Computed values

Calculations on interstitial Cr complexed with an Al substitutional in diamond cubic elemental silicon [Fd$\bar{3}$m, cubic] (charge 0, spin 5/2, about C3v symmetry, nucleus: Si with 3 Si at 2.34 to 2.39 Å, 1 Al at 2.48 Å and 1 Cr at 2.73 Å, 2.73 Å from the atom with the most spin, mean of 3 alike) with r2SCAN on HSE06 geometries (remark: the isotropic part lacks core polarization) yield a Si-29 contact hyperfine constant of 1.68 MHz and an anisotropic ²⁹Si hyperfine constant b (A∥ = a + 2b) of -1.84 MHz.